Simulation summary

Calculations on orthorhombic TlO$_{4}$Cl(001) surface (3.7 Å film) with HSEsol+SOC yield a calculated lowest direct bandgap of 5.557 eV.
Calculations on a 2D slab of LiCrBr$_{4}$ (space group P2/m) (1 layer) with TASK yield a maximum site-projected spin moment of 3.341 μ_B.
Calculations on Mg$_{3}$GaSn$_{4}$ (space group Pmmm) with optB88-vdW (remark: doubtful) yield a density of electronic states g(E) within roughly 0.4 eV on either side of the Fermi level of 0.426 states/eV per atom.
With HSE06+D3(BJ), we obtain for Cu substituting for S (site 1 of 3) in ZrS3 (space group P21/m) (1 in 24) (remark: doubtful) a calculated largest spacing between adjacent energy levels near the Fermi level of 1.175 eV and a total spin moment m$_{s}$ of the cell of 1 μ_B. In experiments on undoped ZrS3 (ZrSe3 type, P21/m), the optical gap is 2.2 eV (optical absorption).
Calculations on a neutral Ca antisite on the Pd site (Ca$_{Pd}$) in CaPd$_{2}$In$_{7}$ (space group I4/mmm) (30-atom cell) with hybrid DFT (HSE06) yield a density of electronic states g(E) within roughly 0.4 eV on either side of the Fermi level of 0.328 states/eV per atom.
With r²SCAN+SOC, we obtain for a Se-on-N substitution (Se$_{N}$) in molybdenum dinitride (space group P$\bar{6}$m2) (1 in 36) a ΔE$_{sub}$ of 5.12 eV.
Calculations on BaCaZnBi$_{2}$ (space group Cmc2$_{1}$) with vdW-DF3-opt1 (remark: doubtful: it includes the strain energy of another functional's geometry) yield a formation energy from the elements of -0.77 eV per atom.
Calculations on Mg$_{2}$CdZnTe$_{4}$ (space group Cm) with MACE-MPA-0 (machine-learned potential) yield a polycrystalline shear modulus in the Voigt-Reuss-Hill approximation of 13.77 GPa, an isotropic Young's modulus in the Voigt–Reuss–Hill (VRH) scheme of 36.68 GPa, a largest normal-mode wavenumber at the simulation cell's Brillouin-zone center of 241.9 cm⁻¹, a mixing enthalpy with respect to Cm Cd$_{3}$ZnTe$_{4}$ and Cm Mg$_{3}$ZnTe$_{4}$ of 6.489 meV atom⁻¹, a Voigt-Reuss-Hill Poisson ratio ν$_{VRH}$ of 0.332 and an isotropic aggregate V$_{P}$ of 3.490 km s⁻¹.